First-principles data

DFT-PBEsol predicts that SnNa [P4/mmm] (lattice fixed to that of NaBi) has an average electron speed at the Fermi level of 9.794 10⁵ m/s.

DFT-r2SCAN gives InCuSn2 [P-6m2] (remark: doubtful) an average electron speed at the Fermi level of 10.99 10⁵ m/s.

DFT-PBE gives L12 Pd3Ti an average electron speed at the Fermi level of 2.407 10⁵ m/s.

DFT (LDA) gives Al2Ni [P-3m1] (remark: doubtful) an average electron speed at the Fermi level of 5.924 10⁵ m/s.

revPBE gives InCuAu2 [P-6m2] (remark: doubtful) an average electron speed at the Fermi level of 9.055 10⁵ m/s.

DFT (LDA) gives SnAg2Y [Fm-3m] (lattice fixed to that of YPd2Sn) (remark: doubtful) an average electron speed at the Fermi level of 8.512 10⁵ m/s.

DFT-PBEsol gives L12 AuAg3 [Pm-3m] (lattice fixed to that of Ag3In) an average electron speed at the Fermi level of 10.22 10⁵ m/s, an orientationally averaged unscreened plasma frequency of 8.275 eV and a direction-averaged ρλ of 9.681 10⁻¹⁶ Ω m².

DFT-PBEsol gives CrB-type scandium monosilicide (remark: doubtful) an average electron speed at the Fermi level of 4.251 10⁵ m/s.

DFT-r2SCAN gives ruthenium monoaluminide [P4/mmm] (lattice fixed to that of RuIr) (remark: doubtful) an average electron speed at the Fermi level of 4.667 10⁵ m/s.

DFT-r2SCAN predicts that vanadium trialuminide [I4/mmm] (lattice fixed to that of AgAl3) has an average electron speed at the Fermi level of 2.237 10⁵ m/s.

DFT-PBE predicts that GaCuTi2 [P4/mmm] (remark: doubtful) has an average electron speed at the Fermi level of 2.654 10⁵ m/s.

WC predicts that Ga3Ta [I4/mmm] (lattice fixed to that of TaAl3) (remark: doubtful) has an average electron speed at the Fermi level of 3.617 10⁵ m/s.

PBE+D3 predicts that rock-salt LaSb [Fm-3m] has an average electron speed at the Fermi level of 5.072 10⁵ m/s, an orientationally averaged unscreened plasma frequency of 1.604 eV and a direction-averaged ρλ of 99.21 10⁻¹⁶ Ω m².

DFT-r2SCAN predicts that B2 cobalt monoaluminide [Pm-3m] (-2% strain applied along the [001] axis) (remark: doubtful) has an average electron speed at the Fermi level of 2.886 10⁵ m/s.

PBE+rVV10L gives hcp magnesium metal (remark: doubtful) an average electron speed at the Fermi level of 9.227 10⁵ m/s.

RPBE+SOC gives WC-type vanadium mononitride [P-6m2] an average electron speed at the Fermi level of 2.349 10⁵ m/s.

r2SCAN+SOC predicts that TiIn2 [I4/mmm] has an average electron speed at the Fermi level of 3.957 10⁵ m/s.

DFT-r2SCAN gives LiMg [P-6m2] (remark: doubtful) an average electron speed at the Fermi level of 8.675 10⁵ m/s.

rev-vdW-DF2 gives anti-CdI2-type ditantalum carbide (at 3 GPa) (remark: doubtful) an average electron speed at the Fermi level of 4.247 10⁵ m/s.

DFT-PBEsol gives AuCu3-type Ga3Sc (-2.25% (111) biaxial strain, out-of-plane dimension fixed) (remark: doubtful) an average electron speed at the Fermi level of 6.096 10⁵ m/s.

vdW-DF-C09 gives hcp rhenium [P6_3/mmc] (remark: doubtful) an average electron speed at the Fermi level of 5.238 10⁵ m/s.

DFT-PBE predicts that PtCuIrRu [P4mm] (remark: doubtful) has an average electron speed at the Fermi level of 4.287 10⁵ m/s.

DFT-PBEsol gives Al2CuPt [P-6m2] (remark: doubtful) an average electron speed at the Fermi level of 6.654 10⁵ m/s.

DFT (LDA) gives OsTi [Pm-3m] (lattice fixed to that of HfOs) (remark: doubtful) an average electron speed at the Fermi level of 5.249 10⁵ m/s.

DFT-PBE predicts that MoNb [Pm-3m] (remark: doubtful) has an average electron speed at the Fermi level of 8.193 10⁵ m/s.

DFT-PBEsol gives hafnium trialuminide [Pm-3m] (lattice fixed to that of HfIr3) (remark: doubtful) an average electron speed at the Fermi level of 7.983 10⁵ m/s.

vdW-DF2 gives InAlNSb [R3m] (remark: doubtful) an average electron speed at the Fermi level of 3.833 10⁵ m/s.

DFT-r2SCAN gives rhodium aluminide [P6_3/mmc] (remark: doubtful) an average electron speed at the Fermi level of 5.269 10⁵ m/s.

DFT-r2SCAN predicts that ordered Ta0.5Nb0.5N [P4/mmm] (lattice fixed to that of TaNbC2) (remark: doubtful) has an average electron speed at the Fermi level of 8.197 10⁵ m/s.

DFT-PBE predicts that L11 CuPt (at 20 GPa) has an average electron speed at the Fermi level of 8.073 10⁵ m/s, an orientationally averaged unscreened plasma frequency of 7.466 eV, an unscreened plasma energy in the basal plane of 8.340 eV, a Drude ħω_p (c-axis component) of 5.300 eV, a direction-averaged ρλ of 7.765 10⁻¹⁶ Ω m² and an in-plane ρλ product of 6.354 10⁻¹⁶ Ω m².

WC gives IrRu [P-6m2] (remark: doubtful) an average electron speed at the Fermi level of 5.564 10⁵ m/s.

DFT-r2SCAN predicts that L10 CuNi has an average electron speed at the Fermi level of 3.218 10⁵ m/s.